Simulation summary

At the r²SCAN ΔSCF on r²SCAN+rVV10 geometries level, an O atom (bonded to O and 2 Hf of the surface) of adsorbed atomic O on surface-fluorinated monoclinic HfO2(001) bearing 7.6 bridging fluorine atoms per square nanometer (at a coverage of 0.95/nm²) (remark: not checked against measurements; one of several forms of this termination; the surface is metastable, as it has a lower form; less sure, as electrons probably drifted into a level that the hole pulls down) shows a ΔEB(O 1s) relative to O bound to 2 H in H2O(g) of -1.65 eV and an electronic relaxation part of the oxygen 1s XPS shift, referenced to O attached to 2 H in H2O vapour of -3.90 eV. At the DFT-r2SCAN level, the (Fe_Ga + N_i) complex in hexagonal gallium(III) nitride (charge 0, Cs symmetry, local vibrational mode: the 3rd highest of 4, in a phonon gap) shows a fraction of the mode's kinetic energy on one N atom 1.32 Å from the defect N atom of 0.44, a KE(defect N)/KE(mode) of 0.26, a fractional contribution to the mode kinetic energy from a Fe neighbour 1.76 Å away from the N of the defect of 0.09, a fractional contribution to the mode kinetic energy from a Ga neighbour 1.86 Å away from the N of the defect of 0.02 and a vibration angle of the defect's N atom with respect to the c-axis of 54 degrees. At the HSE06 on r²SCAN+rVV10 geometries level, polar Pca2₁ Hf0.5Zr0.5O2 with cation-site fractions of 6.25% La and 3.12% W (fully relaxed, one Zr15Hf14La2WO64 SQS, lowest unconstrained polarization switching pathway found for 32 f.u.) shows a computed energy gap (at the transition state) of 4.54 eV. According to harmonic transition-state theory on rev-vdW-DF2, conversion of Rh(acac)* and O* into Rh(CH3C(O)CHC(CH2)O)* and OH* on an Rh(100) slab (acac: acetylacetonate) (remark: this method missed its lab check on barriers) has a log10 of the forward rate constant in s⁻¹ at 200 °C, per site at unit coverages of 2.2, a log10 of the forward rate constant in s⁻¹ at 300 °C, per site at unit coverages of 4.0, a log10 of the forward rate constant in s⁻¹ at 400 °C, per site at unit coverages of 5.3 and a log10 of the reverse rate coefficient in s⁻¹ per surface site at 300 °C, for unit coverages of the reacting species of 0.9.